Computed values

Q: What does r2SCAN+rVV10 give for Na5SbS4Br2 in Amm2?
A: The VB1–VB2 splitting is 0.14 eV.